First-principles data

We ran PBE on GaInSbCl (P3m1) (remark: doubtful: it includes the strain energy of another functional's geometry) and found that its E<sub>f</sub> is -0.23 eV/atom.

We ran LDA on PbGa<sub>2</sub> (P-3m1) and found that its E<sub>f</sub> is 0.11 eV/atom.

When Sn<sub>2</sub>CdAg<sub>5</sub> (Pmm2) is calculated with PET-OMAD-S (machine-learned potential), the E<sub>f</sub> is -0.03 eV/atom.

When AlTi<sub>3</sub>Ge (Pm-3m) is calculated with r2SCAN, the E<sub>f</sub> is 0.23 eV/atom.

When a two-dimensional crystal of Sb<sub>2</sub>Br<sub>2</sub>ClI<sub>3</sub> is calculated with PBE, the E<sub>f</sub> is -0.65 eV/atom.

When AgCu3As4S4 (Pm) is calculated with PBEsol, the E<sub>f</sub> is -0.15 eV/atom.

When AlZnRe<sub>2</sub> (P4/mmm) is calculated with PBE (remark: doubtful: it includes the strain energy of another functional's geometry), the E<sub>f</sub> is 0.26 eV/atom.

We ran PBE on LiMgP (Pnma) and found that its E<sub>f</sub> is -0.71 eV/atom.

When NbBiSn<sub>2</sub>O<sub>6</sub> (Amm2) is calculated with r2SCAN, the E<sub>f</sub> is -1.75 eV/atom.

We ran PBEsol on ZrAl<sub>2</sub>SrO<sub>6</sub> (P4/mmm) and found that its E<sub>f</sub> is -3.03 eV/atom.

We ran PBE on Sr2ZrRuO6 (Pmm2) and found that its E<sub>f</sub> is -2.52 eV/atom.

When GeCuPF (P4/mmm) is calculated with PET-MAD-S 1.6 (machine-learned potential), the E<sub>f</sub> is -0.58 eV/atom.

When WO<sub>2</sub>Te (P4/mmm) is calculated with PBE, the E<sub>f</sub> is -1.34 eV/atom.

We ran PBE on HgTe (P6<sub>3</sub>/mmc) and found that its E<sub>f</sub> is -0.02 eV/atom. When HgTe (F-43m) is measured, the formation enthalpy is -7.6 kcal/mol (298 K).

When VNbO<sub>4</sub> (Cmmm) is calculated with PBEsol (remark: not the ground state), the E<sub>f</sub> is -2.55 eV/atom.

When Ge<sub>5</sub>STe<sub>4</sub> (I4/mmm) is calculated with PET-MAD-S 1.6 (machine-learned potential), the E<sub>f</sub> is -0.01 eV/atom.

When a two-dimensional crystal of PbSb<sub>2</sub>Te<sub>4</sub> is calculated with PBE, the E<sub>f</sub> is -0.20 eV/atom.

We ran PBE on Al<sub>2</sub>Ga<sub>6</sub>PAs<sub>7</sub> (P3m1) (remark: doubtful: it includes the strain energy of another functional's geometry) and found that its E<sub>f</sub> is -0.38 eV/atom.

When Cd5HgS3Se3 (P3m1) is calculated with r2SCAN, the E<sub>f</sub> is -0.70 eV/atom.

When SnGaAg<sub>4</sub>Mn<sub>2</sub> (R-3m) is calculated with SCAN (remark: doubtful: it includes the strain energy of another functional's geometry), the E<sub>f</sub> is 0.05 eV/atom.

When NbSiO<sub>4</sub> (P2) is calculated with PBEsol, the E<sub>f</sub> is -2.51 eV/atom.

We ran SCAN on Sn2Ge3SSe4 (Cm) (remark: doubtful: it includes the strain energy of another functional's geometry) and found that its E<sub>f</sub> is -0.24 eV/atom.

We ran PBE+D3(BJ) on H4ScNF4 (I4/mcm) and found that its E<sub>f</sub> is -2.13 eV/atom. When H4ScNF4 (phase not stated) is measured, the formation enthalpy is -2163 kJ/mol (298 K).

We ran LAK on PtCo<sub>2</sub>Fe (P-6m2) (remark: doubtful: it includes the strain energy of another functional's geometry) and found that its E<sub>f</sub> is -0.03 eV/atom.